Within hybrid DFT (HSE06), HfSSe (P3m1) is found to have a calculated min. direct gap of 2.392 eV.
In experiments on GaP0.5As0.5 (alloy, F-43m), the smallest direct gap is 2.04 eV (polycrystal, 1e+17 carriers per cm³, 300 K, electroreflectance). Within GW (G0W0 from PBE), monoclinic Ga2PAs (Pm, monoclinic) (under biaxial strain of -1.2% in the (010) plane) is found to have a calculated min. direct gap of 1.589 eV.